Simulation summary

[r2SCAN+rVV10] La2HfSe5 (Pnma): density = 7.18 g/cm^3, E_hull (compound itself excluded from the hull) = -24 meV per atom, E_coh per atom = 5.66 eV/atom
[DFT-r2SCAN] Ca2Ag12Al5 (No. 166): density = 7.06 g/cm^3, E_hull (compound itself excluded from the hull) = 26 meV per atom, E_coh per atom = 3.15 eV/atom, DOS at EF = 0.26 per eV per atom
[DFT-r2SCAN] HfCo2B2 (No. 139): density = 10.56 g/cm^3, E_hull (compound itself excluded from the hull) = 14 meV per atom, E_coh per atom = 6.27 eV/atom, DOS at EF = 0.32 per eV per atom
[DFT-r2SCAN] Sr7ZnTa32O88 (No. 149): density = 7.84 g/cm^3, E_hull (compound itself excluded from the hull) = 8 meV per atom, E_coh per atom = 7.23 eV/atom
[DFT-r2SCAN] Ti3Re2Ni (No. 123): density = 10.96 g/cm^3, E_hull (compound itself excluded from the hull) = 8 meV per atom, E_coh per atom = 6.03 eV/atom, DOS at EF = 0.61 per eV per atom
[DFT-r2SCAN] BaPt2O6 (No. 162): density = 7.50 g/cm^3, E_hull (compound itself excluded from the hull) = 45 meV per atom, E_coh per atom = 4.53 eV/atom, DOS at EF = 0.08 per eV per atom
[DFT-r2SCAN] Sc6AsSe3 (P21/m): density = 4.48 g/cm^3, E_hull (compound itself excluded from the hull) = 88 meV per atom, E_coh per atom = 4.82 eV/atom, DOS at EF = 0.52 per eV per atom
[DFT-r2SCAN] SrIr6Si4 (No. 187): density = 13.68 g/cm^3, E_hull (compound itself excluded from the hull) = 2 meV per atom, E_coh per atom = 6.51 eV/atom, DOS at EF = 0.28 per eV per atom
[DFT-r2SCAN] K3SiO3(NH2) (No. 2): density = 2.47 g/cm^3, E_hull (compound itself excluded from the hull) = -5 meV per atom, E_coh per atom = 4.22 eV/atom
[r2SCAN+rVV10] CuAlSiSe4 (No. 82): density = 4.52 g/cm^3, E_hull (compound itself excluded from the hull) = 1 meV per atom, E_coh per atom = 3.99 eV/atom [lab value: CuAlSiSe4 (tetragonal): density = 4.23 g/cm³]
[r2SCAN+rVV10] Ca2GaSe4 (No. 14): density = 4.44 g/cm^3, E_hull (compound itself excluded from the hull) = 86 meV per atom, E_coh per atom = 4.11 eV/atom
[r2SCAN+rVV10] Pd5S2 (No. 15): density = 9.43 g/cm^3, E_hull (compound itself excluded from the hull) = 52 meV per atom, E_coh per atom = 4.31 eV/atom, DOS at EF = 0.54 per eV per atom
[DFT-r2SCAN] Rh2CrSn (No. 139): density = 10.33 g/cm^3, E_hull (compound itself excluded from the hull) = -95 meV per atom, E_coh per atom = 4.82 eV/atom, DOS at EF = 0.53 per eV per atom
[DFT-r2SCAN] YZrRu2 (No. 123): density = 8.63 g/cm^3, E_hull (compound itself excluded from the hull) = -2 meV per atom, E_coh per atom = 6.15 eV/atom, DOS at EF = 0.38 per eV per atom
[DFT-r2SCAN] Ba4LuAu7F32 (P1): density = 6.17 g/cm^3, E_hull (compound itself excluded from the hull) = 34 meV per atom, E_coh per atom = 3.82 eV/atom
[DFT-r2SCAN] RbZn2Sb2 (No. 139): density = 5.27 g/cm^3, E_coh per atom = 2.10 eV/atom, DOS at EF = 0.209 per eV per atom
[DFT-r2SCAN] pyrite-type MgTe2 (Pa-3): density = 5.23 g/cm^3, E_hull (compound itself excluded from the hull) = -6 meV per atom, E_coh per atom = 2.79 eV/atom
[DFT-r2SCAN] Gd3Ga (Pm-3m): density = 8.35 g/cm^3, E_hull (compound itself excluded from the hull) = 64 meV per atom, E_coh per atom = 4.03 eV/atom, DOS at EF = 0.64 per eV per atom
[DFT-r2SCAN] TaON (No. 14), no spin: density = 8.98 g/cm^3, E_coh per atom = 7.28 eV/atom
[DFT-r2SCAN] Sr2RhHfO6 (No. 14): density = 7.16 g/cm^3, E_hull (compound itself excluded from the hull) = 0 meV per atom, E_coh per atom = 6.00 eV/atom, DOS at EF = 0.39 per eV per atom
[DFT-r2SCAN] ScFeCo2 (No. 225): density = 6.84 g/cm^3, E_hull (compound itself excluded from the hull) = 72 meV per atom, E_coh per atom = 4.73 eV/atom, DOS at EF = 0.26 per eV per atom
[DFT-r2SCAN] MgPd2Sb (Fm-3m): density = 8.72 g/cm^3, E_hull (compound itself excluded from the hull) = 31 meV per atom, E_coh per atom = 3.71 eV/atom, DOS at EF = 0.30 per eV per atom
[DFT-r2SCAN] TiCo2Be (No. 225): density = 6.82 g/cm^3, E_hull (compound itself excluded from the hull) = -43 meV per atom, E_coh per atom = 4.83 eV/atom, DOS at EF = 0.08 per eV per atom
[r2SCAN+rVV10] Sr3GeS4 (No. 160): density = 3.64 g/cm^3, E_hull (compound itself excluded from the hull) = 32 meV per atom, E_coh per atom = 4.71 eV/atom
[DFT-r2SCAN] Lu2Ni2Hg (No. 65): density = 11.81 g/cm^3, E_hull (compound itself excluded from the hull) = -13 meV per atom, E_coh per atom = 4.16 eV/atom, DOS at EF = 0.60 per eV per atom
[DFT-HSE06] monoclinic KHoW2O8: density = 7.38 g/cm^3, E_hull (compound itself excluded from the hull) = -12 meV per atom
[DFT-r2SCAN] ZrTaN3 (No. 73): density = 8.48 g/cm^3, E_hull (compound itself excluded from the hull) = -16 meV per atom, E_coh per atom = 7.14 eV/atom
[DFT-HSE06] CaMn16Cr7O32 (No. 1): density = 4.85 g/cm^3, E_hull (compound itself excluded from the hull) = 30 meV per atom
[DFT-r2SCAN] Sc5Ti3N8 (No. 166): density = 4.73 g/cm^3, E_hull (compound itself excluded from the hull) = 4 meV per atom, E_coh per atom = 6.62 eV/atom, DOS at EF = 0.27 per eV per atom
[DFT-r2SCAN] TbRe2SiC (No. 63): density = 12.23 g/cm^3, E_hull (compound itself excluded from the hull) = -34 meV per atom, DOS at EF = 0.43 per eV per atom
[r2SCAN+rVV10] AgCuZnSiTe4 (No. 82): density = 5.81 g/cm^3, E_hull (compound itself excluded from the hull) = 3 meV per atom, E_coh per atom = 3.18 eV/atom
[r2SCAN+D4] Sc3C2 (No. 166): density = 3.17 g/cm^3, E_hull (compound itself excluded from the hull) = 51 meV per atom, DOS at EF = 0.26 per eV per atom